Calculated properties

Measurements on Er (P63/mmc) find an ordered moment of 9 μB (hcp, for Er, neutron diffraction). LAK predicts that hcp erbium (remark: 4f moments left out) has a spin moment of erbium of 0.38 μB.